Calculated properties

Crystal; Symmetry; Method; Density ρ [g cm⁻³]; E_hull (compound itself excluded from the hull) [meV per atom]; E_coh [eV/atom]
Cs₂CuInBr₆; R3̄m, rhombohedral; r2SCAN+rVV10; 4.89; 19; 3.06